First-principles data

- gas-phase dissociation AlH(OSiMe3)⁺ (rearranged) → AlH + OSiMe3⁺ (rearranged): ωB97M-V//ωB97X-D3(BJ) (remark: not checked against measurements) energy of dissociation at 0 K 3.73 eV
- gas-phase dissociation GeEtCl2⁻ → GeCl2⁻ + C2H5: ωB97M-V//ωB97X-D3(BJ) (remark: not checked against measurements) energy of dissociation at 0 K 2.57 eV
- GeF₂⁻ + Cl dissociation channel of isolated GeF₂Cl⁻: ωB97M-V//ωB97X-D3(BJ) (remark: not checked against measurements) energy of dissociation at 0 K 4.70 eV
- the gas-phase dissociation TeCl(SH)⁻ → Te(SH) + Cl⁻: ωB97M-V//ωB97X-D3(BJ) (remark: not checked against measurements) energy of dissociation at 0 K 0.98 eV
- IrH₂Cl⁻ + Cl dissociation channel of isolated IrH₂Cl₂⁻: ωB97M-V//ωB97X-D3(BJ) (remark: not checked against measurements) energy of dissociation at 0 K 3.83 eV
- reaction Co(CO)(NO)(OH₂)⁺(g) → Co(CO)(NO)(g) + H₂O⁺(g): ωB97M-V//ωB97X-D3(BJ) (remark: not checked against measurements; spin-contaminated) energy of dissociation at 0 K 6.65 eV
- the gas-phase dissociation GeMe3(O2CH)⁻ (in loosely held pieces) → GeMe3⁻ + O2CH: ωB97M-V//ωB97X-D3(BJ) (remark: not checked against measurements; the ion is at best metastable) energy of dissociation at 0 K 2.80 eV
- gas-phase dissociation SiF(NMe2)⁺ → SiF⁺ + NMe2: ωB97M-V//ωB97X-D3(BJ) (remark: not checked against measurements) energy of dissociation at 0 K 2.42 eV